Crystal & Space group & Case & Method & Remark & Result \\
\hline
hexagonal Si$_2$CGe & P6$_3$mc, hexagonal & P$_{\mathrm{C}}$ center, 1 of 8 replaced & r2SCAN & - & N(E) within ~0.4 eV of E$_F$ 0.167 states/eV per atom \\
orthorhombic Ti$_2$HfCN$_2$ & Imm2, orthorhombic & neutral Va$_{\mathrm{N}}$ center (site 1 of 2), 30-site supercell & r2SCAN & - & N(E) within ~0.4 eV of E$_F$ 0.333 states/eV per atom \\
WC-type niobium nitride & P$\bar{6}$m2, hexagonal & - & LDA & - & N(E) within ~0.4 eV of E$_F$ 0.138 states/eV per atom \\
rhombohedral Ti$_8$C$_5$ & R$\bar{3}$m, rhombohedral & O$_{\mathrm{C}}$ center (site 2 of 3), 1 of 20 replaced & AM05 & - & N(E) within ~0.4 eV of E$_F$ 0.467 states/eV per atom \\
trigonal TaMoN$_2$ & P$\bar{3}$m1, trigonal & neutral Va$_{\mathrm{Ta}}$ center, 36-site supercell & r2SCAN & - & N(E) within ~0.4 eV of E$_F$ 0.307 states/eV per atom \\
Sc & Fm-3m & - & LDA & - & N(E) within ~0.4 eV of E$_F$ 1.680 states/eV per atom \\
1T-TiS2 & P-3m1 & neutral S-on-Ti antisite, 27-atom cell & r2SCAN & doubtful: the average over energy may be far from the value at the Fermi level itself, and can even change the other way & N(E) within ~0.4 eV of E$_F$ 0.098 states/eV per atom \\
cubic titanium (Ti) & Im$\bar{3}$m, cubic & - & vdW-DF-cx & - & N(E) within ~0.4 eV of E$_F$ 2.148 states/eV per atom \\
rhombohedral Ni$_4$AuCuSn$_2$ & R$\bar{3}$m, rhombohedral & - & r2SCAN & - & N(E) within ~0.4 eV of E$_F$ 0.527 states/eV per atom \\
NiAl2 & P-3m1 & - & PBEsol & - & N(E) within ~0.4 eV of E$_F$ 0.440 states/eV per atom \\
C15 HfW2 & Fd-3m & Sc substituting for Hf, 1 in 8 & r2SCAN & - & N(E) within ~0.4 eV of E$_F$ 0.459 states/eV per atom \\
hexagonal W$_3$Ru$_3$AlSi$_2$ & P$\bar{6}$2m, hexagonal & - & r2SCAN & - & N(E) within ~0.4 eV of E$_F$ 0.765 states/eV per atom \\
orthorhombic VTaO$_4$ & Cmmm, orthorhombic & - & PBE & - & N(E) within ~0.4 eV of E$_F$ 0.486 states/eV per atom; spin polarisation of the electronic states near the Fermi level 91.65 %; largest on-site spin moment 1.755 Bohr magnetons \\
monoclinic TiVO$_4$ & Pc, monoclinic & - & r2SCAN & - & N(E) within ~0.4 eV of E$_F$ 0.257 states/eV per atom; spin polarisation of the electronic states near the Fermi level 99.68 %; largest on-site spin moment 0.808 Bohr magnetons \\
monoclinic HfTa$_2$C$_3$ & P2/m, monoclinic & Nb$_{\mathrm{Ta}}$ center (site 2 of 3), x_Nb = 25% & PBEsol & - & N(E) within ~0.4 eV of E$_F$ 0.285 states/eV per atom \\
hexagonal ordered Hf$_{0.25}$Zr$_{0.75}$ & P6$_3$/mmc, hexagonal & Na$_{\mathrm{Zr}}$ center, x_Na = 5.56% & PBE & - & N(E) within ~0.4 eV of E$_F$ 0.990 states/eV per atom \\